Simulation summary

crystal, space group, system, functional, remark, result
Sr3CuFe2O6, "Pmmm, no. 47", "arsenic incorporated on the oxygen sublattice (site 1 of 4), As doping level: 16.7%", GGA-PBEsol, -, electronic DOS in a window of about ±0.4 eV centered on the Fermi energy 0.515 states/eV per atom; DOS spin polarization near EF -47.09 %; cell spin magnetic moment 5.453 μ_B; max. atomic spin moment ms 2.699 μ_B
BaMgC2O6, "R-3m, no. 166", "(11-20) surface, 10.1 Å thick film", GGA-PBEsol, -, surface energy per unit area 0.81 J/m2
In2Al3As5, Imm2, "(100) surface, 8.3 Å film", GGA-PBEsol, -, electron affinity χ 4.14 eV
vanadium(III) oxychloride, -, two-dimensional crystal, GGA-PBE, -, total magnetic moment per atom 0.67 μB per atom
TiNbSi2, "Immm, no. 71", "(100) surface, 5.4 Å thick film", GGA-PBEsol, doubtful: it includes the strain energy of another functional's geometry, surface energy per unit area 2.22 J/m2
ordered Si0.5Ge0.5, "Pmma, no. 51", "(100) surface, 15.8 Å layer with hydrogen surface passivation", HSE06@PBE, -, ionization potential (IP) 4.79 eV
HfSn3Se8, -, sheet, GGA-PBEsol, -, ionization potential (IP) 5.99 eV
ordered W0.5Mo0.5O3, "Pmn21, no. 31", "two-dimensional crystal, 2-layer", rev-vdW-DF2, -, cleavage energy Ecl 0.30 J/m2
Mn2FeNi, "P4/mmm, no. 123", -, LDA, -, total magnetic moment per atom 1.68 μB per atom
CuGaI4, C2/m, "sheet, 1 layer", r²SCAN, doubtful: it includes the strain energy of another functional's geometry, heat of formation -0.46 eV atom⁻¹
KRbAgAlF6, "F-43m, no. 216", -, PET-MAD-S 1.6 (machine-learned potential), -, elastic Debye temperature θD 292.1 K
Pt4Se3S3Te2, -, sheet, PET-MAD-S 1.6+D3(BJ) (machine-learned potential), -, mixing energy relative to isostructural Pt2Se3Te and Pt2S3Te sheets 3.509 meV atom⁻¹